Ni3InSn2 (P6/mmm), neutral In vacancy, 36-atom cell, from the pure elements / PBEsol / E_form 2.5 eV
ZrSn2Se6 (P-3m1), neutral Zr vacancy, 36-atom cell, μ_i = μ_i(pure element) / OFR2 (remark: doubtful: it includes the strain energy of another functional's geometry) / E_form 6.8 eV
Co6PtNi2Al3 (C2/m), neutral Co vacancy (next to 4 Al, 4 Co, 3 Ni and 1 Pt), 24-atom cell, μ_i = μ_i(pure element) / r2SCAN (remark: doubtful) / E_form 1.2 eV
Zr2Ti2CrN5 (R3m), neutral Zr vacancy (site 2 of 2), 40-atom cell, μ_i = μ_i(pure element) / SCAN+rVV10 (remark: doubtful: it includes the strain energy of another functional's geometry) / E_form 2.7 eV
ordered ScAs0.25Sb0.75 (Cmmm), neutral H interstitial defect, 32-atom cell, μ_i = μ_i(pure element) / r2SCAN / E_form 1.1 eV
Ti2S3 (P-31c), neutral Ti vacancy (site 2 of 3), 40-atom cell, Ti-rich / r2SCAN (remark: doubtful: it includes the strain energy of another functional's geometry) / E_form 2.6 eV
TiPtSi (Pnma), neutral Ti antisite on the Si site, 24-atom cell, μ_i = μ_i(pure element) / HSE06 (remark: doubtful: it includes the strain energy of another functional's geometry) / E_form 2.7 eV
ordered Hg0.25Zn0.75S (Pm), neutral S interstitial, 32-atom cell, μ_i = μ_i(pure element) / PBEsol / E_form 1.8 eV
Mg2Al2S2Se3, neutral Se vacancy (3-fold site) in a sheet, 36-atom cell, μ_i = μ_i(pure element) / HSE06 (remark: doubtful: it includes the strain energy of another functional's geometry) / E_form 4.3 eV
Sn4GeSi9 (Cm), neutral Si vacancy (site 8 of 9), 42-atom cell, μ_i = μ_i(pure element) / WC (remark: doubtful: it includes the strain energy of another functional's geometry) / E_form 1.0 eV
barium iron niobate (P4/mmm), neutral Fe vacancy, 40-atom cell, μ_i = μ_i(pure element) / r²SCAN+rVV10 (remark: not the ground state) / E_form 3.6 eV
Cs2OsCl4Br2 (I4/mmm), neutral Os vacancy, 36-atom cell, from the pure elements / r2SCAN / E_form 4.5 eV
Mg2Sc6C (Fm-3m), neutral N interstitial, 36-atom cell, from the pure elements / TM (remark: doubtful: it includes the strain energy of another functional's geometry) / E_form -4.1 eV
Mo3ReS4Se4 (Imm2), neutral Mo vacancy (next to 3 S and 3 Se), 24-atom cell, μ_i = μ_i(pure element) / HSE06 (remark: doubtful: it includes the strain energy of another functional's geometry) / E_form 5.9 eV
BaZnIn6 (P4/mmm), neutral Ba vacancy, 32-atom cell, μ_i = μ_i(pure element) / PBEsol / E_form 2.8 eV
FePtNi2 (I4/mmm), neutral Pt vacancy, 32-atom cell, μ_i = μ_i(pure element) / SevenNet-l3i5 (machine-learned potential) / E_form 1.9 eV
LaTiSb2 (P4/nmm), neutral Ti-on-La antisite, 32-atom cell, from the pure elements / PBEsol / E_form 2.9 eV
Cd3ZnSe2Te2 (Pmm2), neutral Te vacancy (next to 2 Cd and 2 Zn), 32-atom cell, μ_i = μ_i(pure element) / r²SCAN+SOC (remark: doubtful: it includes the strain energy of another functional's geometry) / E_form 2.7 eV
Zr2TiMoC4 (C2/m), neutral C vacancy (next to 1 Mo, 2 Ti and 3 Zr), 32-atom cell, μ_i = μ_i(pure element) / PBEsol / E_form 0.3 eV
WCoNi2 (I-4m2), neutral Ni antisite on the W site, 32-atom cell, μ_i = μ_i(pure element) / PBEsol / E_form 0.9 eV
V4AuSiC2 (P-6m2), neutral Si antisite on the Au site, 32-atom cell, μ_i = μ_i(pure element) / MACE-MPA-0 (machine-learned potential) / E_form -0.5 eV
ordered Si0.5Ge0.5 (P1), neutral Si antisite on the Ge site (site 4 of 7), 28-atom supercell, Si-rich conditions / PBEsol / E_form 0.0 eV
ZrNi4Ag (F-43m), neutral Ag vacancy, 24-atom cell, μ_i = μ_i(pure element) / r2SCAN / E_form 1.7 eV
Hf2Al2Si2C5 (R3m), neutral Al antisite on the Hf site (6-fold site), 44-atom cell, μ_i = μ_i(pure element) / OFR2 (remark: doubtful: it includes the strain energy of another functional's geometry) / E_form 3.0 eV